Simulation summary

amorphous InGaZnO4, O atom (bonded to 3 In and 1 Zn at 2.07 to 2.27 Å), pristine structure from quench run 8
functional: r2SCAN meta-GGA
remark: such values missed their lab check; a learned potential made the glass
¹⁷O C_Q: 4.19 MHz
electric field gradient asymmetry parameter: 0.54